Calculations on NaSr3Gd(PO4)3F (P-3) with r2SCAN and HSE06 yield a static εr of 9.4. With r²SCAN, we obtain for S1 Se2 Y2 (Cmcm) a static εr of 18.2. Calculations on MgCoSiO4 (Pnma) with r2SCAN+U and HSE06 yield a static εr of 7.6. Calculations on B6As (R-3m) with r²SCAN yield a static εr of 7.8. Calculations on Ba2 Cu2 O5 (Pna2₁) with r²SCAN yield a static εr of 11.3. Calculations on nickel dicyanamide (P4₂/mnm) with r2SCAN and HSE06 yield a static εr of 3.5. Calculations on B5 Be6 Cs1 Na2 O15 (C2) with r²SCAN yield a static εr of 6.0. Calculations on Pd2 Se3 Tl1 (P-3m1) with r²SCAN yield a static εr of 27.6. With r²SCAN, we obtain for Cd1 S4 Sc2 (Fd-3m) a static εr of 14.8. With r²SCAN, we obtain for wolframite-type magnesium molybdate a static εr of 14.5. Experiment gives MgMoO4 (C2/m) a static permittivity of 7.07 (ceramic, at microwave frequency). Calculations on MgMoO₄·H₂O (P-1) with r²SCAN yield a static εr of 6.3. With r2SCAN and r2SCAN+rVV10, we obtain for Au3 Nb1 Se2 Te2 (Cmm2) a static εr of 9.8. With r²SCAN, we obtain for Ge1 In2 Mg1 N4 (I-42m) a static εr of 10.7. Calculations on Bi4FeAl7O18 (P2) with r2SCAN+U and HSE06 yield a static εr of 13.2. Calculations on Ge2 S3 (Pnma) with r2SCAN and r2SCAN+rVV10 yield a static εr of 16.3. With r2SCAN+U+rVV10 and HSE06, we obtain for vanadium(III) oxybromide (Pmmn) a static εr of 8.3. With r2SCAN+U and HSE06, we obtain for monazite-type lanthanum chromate(V) a static εr of 16.7. With r²SCAN, we obtain for GaAlN2 (P3m1) a static εr of 9.0. With r²SCAN, we obtain for YMoN3 (P21/m) a static εr of 20.1. With r²SCAN, we obtain for Ba2 Hf1 O2 S2 (I4/mmm) a static εr of 74.3. Calculations on Ag2 Mn1 O8 Sr1 V2 (C2/c) with r2SCAN+U and HSE06 yield a static εr of 12.8. With r2SCAN and r2SCAN+rVV10, we obtain for H₁₄SiC₄N₂F₆ (P-1) a static εr of 4.0. Calculations on Sn2WO5 (P21/c) with r2SCAN and r2SCAN+rVV10 yield a static εr of 23.2. With r²SCAN, we obtain for NaMg4V3O12 (I-42d) a static εr of 8.7. With r²SCAN, we obtain for monoclinic lutetia (C2/m) a static εr of 19.9. As measured, Lu2O3 (cubic, Ia-3) has a static permittivity of 12.5 (bulk value). With r2SCAN and r2SCAN+rVV10, we obtain for Ag1 As1 Ba1 (P6₃/mmc) a static εr of 22.3. Calculations on Ag2 O12 P4 Sr1 (P4/nbm) with r²SCAN yield a static εr of 7.2. Calculations on MgV4O9 (P4/n) with r2SCAN+U and HSE06 yield a static εr of 10.0. Calculations on Bi2 F2 O9 Rb2 Se3 (Cm) with r²SCAN yield a static εr of 23.1. With r²SCAN, we obtain for Zr3Ni4Bi2Sb2 (I-42m) a static εr of 23.0. With r²SCAN, we obtain for O7 S2 Sr2 (Cm) a static εr of 6.8. Calculations on Mg1 O13 Te6 (R-3) with r²SCAN yield a static εr of 24.2.